Y8Ge3I8 (P2/m); r²SCAN+rVV10; density 5.09 g/cc; energy of cohesion 4.44 eV atom⁻¹; density of states at the Fermi level 0.391 per eV per atom
cubic GaNi<sub>3</sub> (Fm-3m, No. 225); DFT-r2SCAN; atomic volume 11 Å³/atom
tetragonal barium tritelluride (BaTe<sub>3</sub>) (P-42<sub>1</sub>m, No. 113); r²SCAN+rVV10; magnetic moment 0.0 Bohr magnetons per atom
triclinic As<sub>2</sub>I<sub>4</sub>NH<sub>3</sub> (P1, No. 1); r²SCAN+D4; E<sub>form</sub> -0.2 eV atom⁻¹
orthorhombic Ga<sub>2</sub>SeS<sub>2</sub> (Imm2, No. 44), gap: HSE06, wavelength: 589, thickness: 500; r²SCAN+rVV10 with independent particles and HSE06's gap, where absorption reaches 1 per μm (remark: by direct transitions alone, 0.54 eV above the indirect gap); absorption onset (α = 1 μm⁻¹) 2.23 eV
hexagonal Nb<sub>6</sub>CsI<sub>11</sub> (P6<sub>3</sub>22, No. 182); r²SCAN+rVV10 (remark: the magnetic order is undecided); magnetic moment 0.0 Bohr magnetons per atom
tetragonal SnCa<sub>2</sub>SrO (P4/mmm, No. 123); DFT-r2SCAN; E<sub>form</sub> -1.7 eV atom⁻¹
tetragonal LaSbSe (P4/nmm, No. 129); DFT-HSE06; theoretical VBM–CBM gap 0.0 eV
monoclinic Ta<sub>2</sub>Hf<sub>2</sub>O<sub>9</sub> (P2/c, No. 13); DFT-r2SCAN; magnetic moment 0.0 Bohr magnetons per atom
rhombohedral Hg<sub>3</sub>Pb<sub>7</sub>S<sub>10</sub> (R3m, No. 160); r²SCAN+rVV10; magnetic moment 0.0 Bohr magnetons per atom
cubic BeNi<sub>2</sub>Si (Fm-3m, No. 225); DFT-r2SCAN; density 6.55 g/cc; energy of cohesion 4.96 eV atom⁻¹; density of states at the Fermi level 0.39 per eV per atom
tetragonal Bi<sub>2</sub>Pd<sub>2</sub>Ba (P4/nmm, No. 129); r²SCAN+rVV10; density 9.79 g/cc; signed distance to the hull of all other phases (positive above) -52 meV atom⁻¹; energy of cohesion 3.94 eV atom⁻¹; density of states at the Fermi level 0.53 per eV per atom